compound; space group; case; functional; remark; result
rhombohedral MgHfAs2 (magnesium hafnium arsenide); R-3m; (11-20) facet, thickness t = 11.4 Å; r2SCAN; -; "mean nearest-neighbour (NN) spacing 2.631 angstrom; extent of the slab's atomic coordinates along the surface normal 10.04 angstrom; min. internuclear distance 2.556 angstrom"
rhombohedral ordered In0.25Al0.75As0.75Sb0.25 (11-20); R3m; thickness t = 6.3 Å; PET-OMAD-S (machine-learned potential); -; specific surface energy 0.6 J/m²
tetragonal Ti-Ta-Mo compound TiTaMo2; P4mm; -; r²SCAN+SOC; -; "DOS within ~0.2 eV of EF 1.013 states/eV per atom; Fermi velocity averaged over the Fermi surface 4.273 10⁵ m/s"
orthorhombic Ti-Ir compound TiIr2 (100); Cmmm; thickness t = 5.8 Å; r2SCAN; -; "mean nearest-neighbour (NN) spacing 2.643 angstrom; extent of the slab's atomic coordinates along the surface normal 3.861 angstrom; min. internuclear distance 2.605 angstrom"
rhombohedral In3Te4 (indium telluride); R-3m; Bi substituting for In (Bi_In) (site 1 of 2), 1-in-12 replacement; r²SCAN+D3(BJ); -; substitutional energy 0.7 eV
FeIrB; -; (100) film, about 8 Å thick (on the ordered crystal's own axes), with Ru for the outermost Fe; HSE06; -; magnetization M 0.9 Bohr magnetons per atom
monoclinic F6MgO2V2; C2; neutral interstitial O (O_i), 33-atom simulation cell, with respect to the elemental phases; PBEsol; -; defect formation enthalpy ΔHf 1.6 eV
ScTe3 (scandium telluride); -; neutral Sc monovacancy (V_Sc) in a sheet, 32-atom supercell; r²SCAN+SOC; doubtful; WF 4.9 eV
Pd-Cu compound Pd8Cu; -; thin film exposing the (110) face, ≈12-Å-thick layer, film plane {100} in the underlying cubic frame, outermost Pd exchanged for Au; PBEsol; -; computed E_gap 0.0 eV
trigonal TaWN2 (tantalum tungsten nitride); P3m1; Se substituting for N (Se_N) (next to 4 W), 6.25% Se doping; r²SCAN+SOC; doubtful: the cells may differ in a second way, such as a distortion that only some of them made, so their differences needn't come from the stated change; DOS within ~0.4 eV of EF 0.373 states/eV per atom
In3Ga5C6; Pm; -; HSE06; doubtful: it includes the strain energy of another functional's geometry; ΔHf 0.7 eV per atom
Bi3Sb9Se11ClTe6; Cm; -; r²SCAN+D3(BJ)-ATM; -; "computed largest energy gap near the Fermi level 0.664 eV; computed HOMO-LUMO energy gap ΔEHL 0.000 eV"
cubic Nb-Ru-Li-In compound Nb4Ru8Li3In; Pm-3m; -; r2SCAN; -; volume per atom 15 Å^3/atom
Ir2In3; -; (0001) film, about 11 Å thick, with Ga for the outermost In; PBEsol; -; "mean nearest-neighbour (NN) spacing 2.638 angstrom; z_max − z_min of the atomic positions 8.849 angstrom; nearest-neighbour separation between a substitutional atom and the host film 2.533 angstrom"
TiSn4Se10; P-3m1; -; LDA; -; computed HOMO-LUMO energy gap ΔEHL 0.036 eV
Rh6PtGa; C2/m; neutral Pt-on-Ga antisite, 32-atom cell, from the pure elements; vdW-DF3-opt2; doubtful: it includes the strain energy of another functional's geometry; defect formation enthalpy ΔHf 1.0 eV
rock-salt SnTe; Fm-3m; Co substituting for Sn, 1 in 16; r2SCAN; doubtful: the cells may differ in a second way, such as a distortion that only some of them made, so their differences needn't come from the stated change; "length of lattice vector a 6.381 angstrom; average distance from the dopant site to its 6 nearest neighbors 3.142 angstrom; volume change per atom 0.454 %"
trigonal Br6KNaTe; P312; -; r2SCAN; -; ΔHf -1.2 eV per atom
AlB2-type zirconium boride; -; Zn substituting for Zr (Zn_Zr), 1-in-8 replacement; PBEsol; -; substitutional energy 5.0 eV
Pd2Au3Sn2; C2/m; (010) surface, 3.5 Å film; PBEsol; -; computed E_gap 0.0 eV
orthorhombic MgHgZnS3 (magnesium mercury zinc sulfide); Imm2; (010) facet, thickness t = 8.0 Å; r2SCAN; -; ionization potential 6.0 eV
Fe6CoPd5; Immm; -; EAM (force field); -; volume per atom 13 Å^3/atom
rhombohedral Mg-La-Y compound Mg9LaY2; R-3m; Sr substituting for La (Sr_La), 1-in-4 replacement; r2SCAN; -; "length of lattice vector a 6.088 angstrom; c 29.53 angstrom; average distance from the dopant site to its 20 nearest neighbors 3.872 angstrom; volume change per atom 0.646 %"
trigonal As2Ga3P; P3m1; -; DD-RSH-CAM; -; "computed largest energy gap near the Fermi level 1.644 eV; computed HOMO-LUMO energy gap ΔEHL 1.644 eV"